DFT results

Within r2SCAN+rVV10, a surface Al atom (bonded to 9 Al, and to Cl of the adsorbate; 0.1 Å above the adsorbate-free surface's top heavy atom) beside reacted SiCl4 (split into Cl3Si (on Al) and Cl (on Al)) on clean Al(111) surface (adsorption density 0.91 nm⁻²) (remark: other products may be lower) is found to have a shortest bond length Al-Al of 2.78 Å, a longest bond length Al-Al of 2.92 Å and a bond length Al-Cl (to the adsorbate) of 2.61 Å.